Simulation summary

[GGA-PBE] AuMg2Mn2Ru in P6222, no. 180: volume = 18 Å3/atom
[r²SCAN] Be2F5K in C2, no. 5, uniaxial strain ∥ [001]: +1%: volume = 13 Å3/atom